Simulation summary

## BaAg2S2 in P-3m1
r2SCAN results
largest principal effective mass of holes: 1.30 m_e
separation ΔE between the top valence band and the next lower band at the hole band edge: 0.00 eV
minimum energy separation to the next conduction band for states near the CBM: 1.59 eV
minimum energy spacing between the highest and second-highest valence bands near the band edge: 0.00 eV

## RaBaS2 in R-3m
r2SCAN results
largest principal effective mass of holes: 1.04 m_e
separation ΔE between the top valence band and the next lower band at the hole band edge: 0.00 eV
minimum vertical separation between the two lowest conduction bands near the CBM: 2.78 eV
minimum energy spacing between the highest and second-highest valence bands near the band edge: 0.00 eV

## SrZnInP2 in R-3m
r2SCAN results
largest principal effective mass of holes: 0.685 m_e
separation ΔE between the top valence band and the next lower band at the hole band edge: 0.42 eV
larger of the average electron and hole effective masses: 0.28 m_e

## Ba2PoO4 in I4/mmm
a calculation of effective masses (r²SCAN on HSE06's structure, without spin-orbit coupling) results
remark: or more
largest principal effective mass of holes: 50 m_e

## LiGa2SbO6 in R3
PBE results
largest principal effective mass of holes: 3.23 m_e
density of states effective mass of holes mdh: 9.62 m_e
separation ΔE between the top valence band and the next lower band at the hole band edge: 0.15 eV
minimum energy spacing between the highest and second-highest valence bands near the band edge: 0.02 eV

## NaTaO2 in P6_3/mmc
r2SCAN results
largest principal effective mass of holes: 0.99 m_e
separation ΔE between the top valence band and the next lower band at the hole band edge: 0.67 eV
minimum energy separation to the next conduction band for states near the CBM: 0.20 eV
minimum energy spacing between the highest and second-highest valence bands near the band edge: 0.42 eV
larger of the average electron and hole effective masses: 1.34 m_e

## Si3P2 in C2/m
r2SCAN results
largest principal effective mass of holes: 2.11 m_e
separation ΔE between the top valence band and the next lower band at the hole band edge: 0.66 eV
minimum energy separation to the next conduction band for states near the CBM: 0.72 eV
minimum energy spacing between the highest and second-highest valence bands near the band edge: 0.57 eV
energy of the lowest opposite-spin conduction state above the conduction band minimum: 0.00 eV
magnitude of the exchange splitting of the valence band edge: 0.00 eV

## AuCrS2 in R-3m
r2SCAN results
largest principal effective mass of holes: 0.85 m_e
separation ΔE between the top valence band and the next lower band at the hole band edge: 0.00 eV
minimum energy separation to the next conduction band for states near the CBM: 0.54 eV
minimum energy spacing between the highest and second-highest valence bands near the band edge: 0.00 eV

## ordered KMnAs0.5P0.5 in P4mm
r2SCAN results
remark: or more
largest principal effective mass of holes: 50 m_e

## α-NaSbS2
r²SCAN+rVV10 results
largest principal effective mass of holes: 0.84 m_e
separation ΔE between the top valence band and the next lower band at the hole band edge: 0.90 eV
minimum energy separation to the next conduction band for states near the CBM: 0.00 eV
minimum energy spacing between the highest and second-highest valence bands near the band edge: 0.82 eV
larger of the average electron and hole effective masses: 0.38 m_e

## Ag2YBiS4 in R-3m
r2SCAN results
largest principal effective mass of holes: 1.02 m_e
separation ΔE between the top valence band and the next lower band at the hole band edge: 0.73 eV
p-type Fermi surface complexity factor Nv*K*: 17.7

## Ba2InSbO6 in Fm-3m
r2SCAN results
largest principal effective mass of holes: 2.07 m_e
separation ΔE between the top valence band and the next lower band at the hole band edge: 0.00 eV
minimum vertical separation between the two lowest conduction bands near the CBM: 3.80 eV
minimum energy spacing between the highest and second-highest valence bands near the band edge: 0.00 eV
energy of the lowest opposite-spin conduction state above the conduction band minimum: 0.00 eV
magnitude of the exchange splitting of the valence band edge: 0.00 eV